First-principles data

ordered Ga0.5Al0.5P (space group R3m, rhombohedral), +1.2% biaxial strain in the (0001) plane by GFN1-xTB (tight binding) => strain energy per atom 2.936 meV/atom, ⟨σ∥⟩ (tension positive) 1.758 GPa
N4 Nb1 Ti3 (space group P4/mmm, tetragonal), +1.2% uniaxial strain along [110] by GFN1-xTB (tight binding) => strain energy per atom 1.362 meV/atom, uniaxial stress (tension positive) 3.836 GPa
CSi3 (space group P3m1), +2.4% uniaxial strain along [0001], other dimensions held by GFN1-xTB (tight binding) => density of states within about 0.2 eV of the Fermi energy 0.066 states/eV per atom, strain energy per atom 8.007 meV/atom, uniaxial stress (tension positive) 6.374 GPa
Al3 Cu2 (space group P-3m1, trigonal), -0.8% biaxial strain in the (0001) plane by PBE => frequency of the lowest Γ-point optical mode (negative values denote imaginary frequencies) 123.8 cm-1
Al2AsSb (space group Pmn21), -4.5% uniaxial strain along [010] by PBEsol (remark: without LO-TO splitting) => maximum zone-center phonon frequency (no LO-TO splitting) 372 cm-1
ordered Ga0.5Al0.5 (space group R-3m, rhombohedral), -3% biaxial strain in the (10-10) plane by PBE => V/N 17.4 Å^3/atom
Cd2SSe (space group P4/mmm) by revPBE => ΔEf -0.51 eV/atom
ordered Hf0.5Zr0.25Ti0.25O2 (space group Cm, monoclinic), at 4 GPa by HSE06 => computed Eg^dir 4.704 eV
O5 W1 Zr1 (space group Amm2, orthorhombic) by r2SCAN (remark: doubtful) => average electron effective mass 0.31 m₀
ordered PbHf0.5Ti0.5O3 (space group P4/mmm, tetragonal), on the lattice of Pb2HfZrO6 by revPBE => computed energy gap 1.42 eV
Fe1 Lu1 Pt1 (space group Imma, orthorhombic) by PET-OMat-S (machine-learned potential) => V/N 16.8 Å^3/atom
ordered WSe0.25S1.75 (space group Cm, monoclinic), -2.4% biaxial strain in the (100) plane by PBE+D3(BJ) => computed Eg^dir 1.286 eV